Simulation summary

ScMg3Pd2 [Pmc21] | DFT-r2SCAN | mean Bader charge (Sc): 1.55 e | mean Bader charge (Mg): 1.46 e | mean Bader charge (Pd): -2.97 e